{"formula": "pristine GaAs (110) facet", "case": "Ga atom (bonded to 3 C, and to As of the surface) of intact adsorbed GaEt3, adsorbate coverage of 0.74 per nm²", "xc": "r2SCAN ΔSCF on r2SCAN+rVV10 geometries", "remark": "its lab check passed, but had no case like this; at best metastable, as a reacted form is lower", "gallium 2p3/2 core-electron binding energy shift (ΔCEBE) from the same level in the substrate [eV]": -0.97, "Ga 2p3/2 CLS in the initial-state approximation, relative to the substrate peak [eV]": -1.60, "Ga 2p3/2 core-level shift from the substrate line (final-state part only) [eV]": 0.63}
{"formula": "pristine (010) facet of β-phase Ga2O3", "case": "surface Ga atom (bonded to 5 O; 1.7 Å below the adsorbate-free surface's top heavy atom) beside the adsorbed product of the step Hf(NMe2)4 → Hf(NMe2)3* + NMe2*, adsorbate coverage of 0.73 per nm²", "xc": "PBEsol ΔSCF on r2SCAN+rVV10 geometries", "remark": "its lab check passed, but had no case like this; the surface is metastable, as it has a lower form; the product may have lower forms", "gallium 2p3/2 core-electron binding energy shift (ΔCEBE) from the same level in the substrate [eV]": 0.55}
{"formula": "pristine GaN (10-10) facet", "case": "surface Ga atom (bonded to 3 N, and to C of the adsorbate; 0.1 Å above the adsorbate-free surface's top heavy atom) beside intact adsorbed C2H4, adsorbate coverage of 1.01 per nm²", "xc": "HSE06 ΔSCF on r2SCAN+rVV10 geometries", "remark": "its lab check passed, but had no case like this", "gallium 2p3/2 core-electron binding energy shift (ΔCEBE) from the same level in the substrate [eV]": 0.09}
{"formula": "hydroxylated α-cristobalite SiO2(101) (single silanols, 4.9 OH/nm²)", "case": "Ga atom (in C12H31GaN3; bonded to 3 N, and to O of the surface) of reacted Ga(NEt2)3 (turned into C12H31GaN3 (with H from the slab, on O)), adsorbate coverage of 0.61 per nm²", "xc": "PBEsol ΔSCF on r2SCAN+rVV10 geometries", "remark": "not checked against measurements; other products may be lower", "core-level Ga 2p3/2 binding-energy shift (relative to Ga bonded to 3 N in gaseous Ga(NEt2)3) [eV]": 0.47}
{"formula": "amorphous InGaZnO4 surface with OH at an areal density of 6.9 nm⁻²", "case": "surface Ga atom (bonded to 3 O, and to N of the adsorbate; 0.9 Å below the adsorbate-free surface's top heavy atom) beside reacted Hf(NEtMe)4 (turned into C12H33HfN4 (with H from the slab, on Ga and O)), adsorbate coverage of 0.43 per nm²", "xc": "r2SCAN ΔSCF on r2SCAN+rVV10 geometries", "remark": "its lab check passed, but had no case like this; one small patch, and a learned potential made the glass; the surface is metastable, as it has a lower form; other products may be lower", "gallium 2p3/2 core-electron binding energy shift (ΔCEBE) from the same level in the substrate [eV]": 0.20, "Ga 2p3/2 CLS in the initial-state approximation, relative to the substrate peak [eV]": 0.02, "Ga 2p3/2 core-level shift from the substrate line (final-state part only) [eV]": 0.18}
{"formula": "hydroxylated monoclinic ZrO2(-111) surface (4.5 bridging OH/nm²)", "case": "Ga atom (bonded to 3 C, and to O of the surface) of intact adsorbed GaMe3, adsorbate coverage of 0.75 per nm²", "xc": "HSE06 ΔSCF on r2SCAN+rVV10 geometries", "remark": "not checked against measurements; a bond of the surface opens", "XPS shift ΔE_B of Ga 2p3/2 relative to Ga with 3 C neighbours in trimethylgallium vapour [eV]": -2.47}
{"formula": "hydroxylated w-ZnO(0001) with a bridging OH coverage of 5.6 nm⁻²", "case": "Ga atom (in CH4GaO; bonded to O and C, and to 2 O of the surface) of the adsorbed product of the step O-GaMe2* + H2O → O-GaMe(OH)* + CH4 (earlier: GaMe3 binds at O-H and loses Me as CH4), adsorbate coverage of 0.92 per nm²", "xc": "PBEsol ΔSCF on r2SCAN+rVV10 geometries", "remark": "not checked against measurements; the slab has an unscreened polarization field; the product may have lower forms", "XPS shift ΔE_B of Ga 2p3/2 relative to Ga with 3 C neighbours in trimethylgallium vapour [eV]": -2.90}
{"formula": "bare (111)-oriented palladium surface", "case": "Ga atom (in C2H5Ga; bonded to C, and to 3 Pd of the surface) of reacted GaEt3 (split into C2H5Ga (on Pd) and 2 × C2H5 (on Pd)), adsorbate coverage of 0.95 per nm²", "xc": "r2SCAN ΔSCF on r2SCAN+rVV10 geometries", "remark": "not checked against measurements; other products may be lower", "ΔBE(Ga 2p3/2) + Φ(adsorbate-free surface), relative to Ga coordinated to 3 C in gaseous GaEt3 [eV]": -1.29, "initial-state part of the Ga 2p3/2 shift (relative to Ga bonded to 3 C in gaseous GaEt3, after adding the adsorbate-free surface's work function) [eV]": 1.68, "final-state (screening) part of the Ga 2p3/2 shift (relative to Ga bonded to 3 C in gaseous GaEt3, after adding the adsorbate-free surface's work function) [eV]": -2.97}